Computed values

[ωB97X-D3(BJ)] the gas-phase ligand exchange NiH(tmeda)Cl + SiH4 → NiH2(tmeda) + SiH3Cl, tmeda: tetramethylethylenediamine: Ni–H internuclear separation for the new bond in the first-listed product = 1.46 angstrom, first-product Mayer bond order for the newly created Ni–H bond = 0.97, Hirshfeld charge q(Ni) in the first product = -0.15 e, Si-Cl distance (new bond, second product) = 2.05 angstrom, Si-Cl Mayer BO (bond formed, product 2) = 1.13, Hirshfeld partial charge q(Si) in the second product = 0.34 e